α-diplatinum silicide, partner: GaN(10-10) by GGA-PBEsol → work of adhesion to GaN(10−10) by PBEsol 1.69 J/m², wetting ratio with GaN(10−10) by PBEsol 0.46, energy of the interface with GaN(10−10) by PBEsol 1.93 J/m²